Crystal; Space group; Case; Functional; Remark; Specific surface energy [J/m2]
Sr3Hg2; P4/mbm; (100) surface, 9.1 Å film; MACE-MPA-0 (machine-learned potential); -; 0.42
NbAsP; C2/m; (100) surface, 8.0 Å film; MACE-MPA-0 (machine-learned potential); -; 1.39
Si2CGe (11-20) surface; No. 156; slab thickness = 3.4 Å; MS2; doubtful: it includes the strain energy of another functional's geometry; 0.50
Ta6C5Si (100) surface; No. 12; slab thickness = 4.9 Å; DFT-PBE; -; 3.24
Ni2CuAl3 (010) surface; No. 65; slab thickness = 12.3 Å; DFT-PBE; doubtful: it includes the strain energy of another functional's geometry; 1.44
calcium metavanadate (010) surface; No. 12; slab thickness = 7.3 Å; DFT-PBE; -; 0.40
GeSiCSn; P3m1; (11-20) surface, 7.4 Å film; DFT-PBEsol; -; 0.92
Mg2ZnO3 (001) surface; No. 139; slab thickness = 6.3 Å; DFT-PBEsol; -; 0.96